Simulation summary

Lu3Al5O12 in Ia-3d, Y substituting for Lu, 1 in 12 by r2SCAN → substitution energy -0.1 eV
intermetallic Mg4Zr5(100) in I4/mmm, No. 139, 14.1-Å-thick slab by vdW-DF3-opt1 (remark: doubtful: it includes the strain energy of another functional's geometry) → surface energy 1.6 J/m2
magnesium cadmium telluride MgCdTe2 in C2/m, No. 12 by GAM (remark: doubtful: the average over energy may be far from the value at the Fermi level itself, and can even change the other way) → density of states within about 0.4 eV of the Fermi level 0.348 states/eV per atom
intermetallic HfTi2Al4 in I4/mmm, No. 139, In on the Al site, 1 in every 16 substituted by MS-PBEl → density of states within about 0.4 eV of the Fermi level 0.693 states/eV per atom